Calculated properties

1. Br4CaCd (C2/m): r²SCAN with spin–orbit coupling VB spin splitting 0.00 meV, k-linear spin-splitting coefficient of the valence band 0.00 eV Å, energy separation of the spin-split conduction bands 0.00 meV, spin-splitting coefficient αCB 0.00 eV Å
2. FGeN (Cmc21): HSE06 calculated band gap 4.5 eV
3. Tl2Mn3Te6 (C2/m): r²SCAN+rVV10 Tl-6s N(EF) per eV per Tl atom 0.098, Tl-6p N(EF) per eV per Tl atom 0.15, Mn-3d N(EF) per eV per Mn atom 0.21, Te-5s N(EF) per eV per Te atom 0.015, Te-5p N(EF) per eV per Te atom 0.50
4. Mo2PtRh6 (Fmmm): r²SCAN mean net atomic charge of Mo from Bader analysis 0.97 e, mean net atomic charge of Rh from Bader analysis -0.22 e, mean net atomic charge of Pt from Bader analysis -0.61 e
5. AlNi2Si3 (C2221): r²SCAN CIELAB lightness L* 74, CIE 1976 a* coordinate -2, CIELAB b* (+ yellow, − blue) -2, chroma C* 3
6. GaRhSb (F-43m): r²SCAN (remark: metallic, and in good metals electrons carry most of the heat) Pugh's ratio B/G 4.92, speed of longitudinal sound waves 4.31 km/s, vt 1.72 km/s, Debye-averaged speed of sound 1.95 km/s, Debye temp. 217 K, minimum lattice thermal conductivity κ_min 0.60 W/(m K)
7. CaScO(BO3) (Pnma): HSE06 calculated smallest direct band-gap energy Eg,dir 6.19 eV, calculated E_gap with SO coupling 6.19 eV
8. FeGa3Ni2 (P4/mmm): r²SCAN 450 nm reflectance 48 %, 550 nm reflectance 50 %, 633 nm reflectance 52 %, 650 nm reflectance 53 %
9. CoI4Rb2 (P21/m): HSE06 maximum absolute local magnetic moment on Co (atomic-sphere integration) 2.60 μB
10. I2Po2Th (C2/m): r²SCAN+rVV10 average Bader volume of Th 23.4 Å^3, average Bader volume of Po 44.7 Å^3, average Bader volume of I 45.6 Å^3
11. Ba3PaTi2O9 (P-3m1): r²SCAN number of electrons in occupied 5p states per Ba atom 5.9, occupied Ba 5p band center relative to the Fermi level -13.73 eV, number of electrons in occupied 6d states per Pa atom 1.7, occupied Pa 6d band center relative to the Fermi level -5.91 eV, number of electrons in occupied 5f states per Pa atom 1.6, occupied Pa 5f band center relative to the Fermi level -4.83 eV
12. Ru6TiV5 (Immm): r²SCAN logarithmic volume derivative of the magnetic moment 3.47, K 247 GPa
13. C6H5FN2O2 (P21/c): r²SCAN+rVV10 shortest C–H bond length 1.08 Å, shortest O–N bond length 1.22 Å, shortest C–N bond length 1.33 Å, shortest C–F bond length 1.39 Å
14. O12Pm6Tc (R-3): r²SCAN electron mass m* in the basal (ab) plane 8.2 m0, me*[001] 5.2 m0
15. C18H17NO3S (P-1): r²SCAN+rVV10 number of electrons in occupied 2p states per N atom 3.5, mean energy of the filled nitrogen 2p states measured from the valence band edge -5.95 eV, number of electrons in occupied 3p states per S atom 3.9, mean energy of the filled sulfur 3p states measured from the valence band edge -3.08 eV
16. Mo13P9U (P-6m2): r²SCAN saturation magnetisation μ_0M_s 0.067 T, P(EF) 11 %